First-principles data

CaBeSi (P63/mmc, hexagonal) by r²SCAN+rVV10 → cell volume per atom 18.9 Å^3/atom